Mg$_4$HgZnO$_6$ (#164) by LDA → formation energy per atom -2.33 eV atom⁻¹
ordered SnS$_{0.4}$Se$_{0.6}$ (#71) by rev-vdW-DF2 (remark: doubtful: it includes the strain energy of another functional's geometry) → formation energy per atom -0.49 eV atom⁻¹
Ti$_4$NiPd (#123) by PBEsol → formation energy per atom -0.39 eV atom⁻¹
HgInCl (#216) by PBEsol → formation energy per atom -0.44 eV atom⁻¹
Cu$_3$Ir$_4$Ge$_2$ (#164) by PBEsol → formation energy per atom -0.05 eV atom⁻¹
TiV$_2$C$_2$ (#166) by AM05 → formation energy per atom -0.67 eV atom⁻¹
Rb$_2$TaSBr$_5$ (#107) by r2SCAN → formation energy per atom -1.63 eV atom⁻¹
Cu$_2$GaBTe$_4$ (#82) by HSE06 → formation energy per atom -0.18 eV atom⁻¹